TiAuIn (space group P6₃/mmc) was studied in r²SCAN, where its principal EFG component Vzz at the Ti site equals -3.75 ×10²¹ V/m², its EFG asymmetry (Ti) equals 0.17, its unsigned quadrupole coupling constant (QCC) of Ti equals 22.4 MHz, its highest-frequency Ti NQR line equals 4.78 MHz, its principal EFG component Vzz at the In site equals 16.4 ×10²¹ V/m² and its EFG asymmetry (In) equals 0.01.

La2PdPt4Ge3 (space group P-4m2) was studied in r²SCAN, where its formation energy from the elements equals -1.0 eV atom⁻¹.

Within r²SCAN, ZrZnAl (space group P6̄m2) is found to have an absorptive part of the interband relative permittivity at 0.5 eV of 19, an absorptive part of the interband relative permittivity at 0.75 eV of 20, an absorptive part of the interband relative permittivity at 1 eV of 23, an absorptive part of the interband relative permittivity at 1.25 eV of 23, an absorptive part of the interband relative permittivity at 1.5 eV of 20 and an absorptive part of the interband relative permittivity at 2 eV of 18.

Within r²SCAN, Ba₂Pd₃Ga₄Sn (space group P4̄m2) is found to have a width of the photon-energy range with hyperbolic dispersion of 0.00 eV and an interband ε2 averaged over 800–2500 nm of 39.

C₈H₈HoNO₉ (space group P1̄) was studied in r2SCAN+rVV10, where its 24 component of the elastic stiffness tensor in Voigt notation equals 6.6 GPa, its 25 component of the elastic stiffness tensor in Voigt notation equals -0.2 GPa, its 26 component of the elastic stiffness tensor in Voigt notation equals -0.7 GPa, its 34 component of the elastic stiffness tensor in Voigt notation equals -18.6 GPa, its 35 component of the elastic stiffness tensor in Voigt notation equals 11.0 GPa and its 36 component of the elastic stiffness tensor in Voigt notation equals -5.3 GPa.

Within r2SCAN+U, Cs2LiMnO4 (space group Cmc21) is found to have a magnetic moment of 0.0 μ_B/atom.

NaTiF₄ (space group Pbcn) was studied in r2SCAN+U, where its magnetic moment equals 0.0 μ_B/atom.

Cu₂Ta₃S₆ (space group Cmc2₁) was studied in r²SCAN, where its unscreened plasma frequency equals 2.26 eV, its Fermi-surface rms average of vF equals 3.58 ×10⁵ m/s, its λ × ρ0 equals 35.9 ×10⁻¹⁶ Ω m², its minimum plasma frequency equals 1.59 eV, its ħω_p (max) equals 2.74 eV and its figure of merit ρλ along the optimal transport axis equals 26.1 ×10⁻¹⁶ Ω m².

Within r2SCAN+rVV10, BeGeBr₄ (space group Cmcm) is found to have an average electron effective mass of 0.53 mₑ.

Within r²SCAN, La₃ScAl₈ (space group P3m1) is found to have a density of states at the Fermi level of 0.64 per eV per atom.

CsNa₂TlF₆ (space group R3) was studied in r²SCAN, where its average Bader charge of Cs equals 0.92 e, its average Bader charge of Na equals 0.91 e, its average Bader charge of Tl equals 1.89 e and its average Bader charge of F equals -0.77 e.

Zr₄CoPd (space group P4/mcc) was studied in r²SCAN, where its ρλ along the worst axis equals 20.0 ×10⁻¹⁶ Ω m².

La2BC2 (space group C2/m) was studied in r²SCAN, where its unscreened free-carrier plasma energy ħω_p equals 4.11 eV, its minimum principal-axis bare plasma energy ħω_p,min equals 3.58 eV, its lowest-energy plasmon equals 5.56 eV, its solar absorptance αs (opaque) equals 61 %, its fraction of daylight transmitted by a 10-nm-thick film equals 64 % and its width of the photon-energy range with hyperbolic dispersion equals 0.00 eV.

Within r²SCAN, Nd3FeGaS7 (space group P63) is found to have an occupation n_3p per S atom of 4.7 and a band center ε_3p − E_VBM of occupied S states of -3.13 eV.

Within r2SCAN+U, CdV₂O₄ (space group I4₁/a) is found to have a Pugh's ratio B/G of 3.49, a longitudinal speed of sound of 6.55 km s⁻¹, a transverse elastic wave velocity vt of 2.98 km s⁻¹, a mean sound speed of 3.36 km s⁻¹, a ΘD of 440 K and a lower limit of lattice thermal conductivity of 1.3 W/m-K.

Within r²SCAN, EuCd₂ (space group Imma) is found to have a density of states at the Fermi level of 0.74 per eV per atom.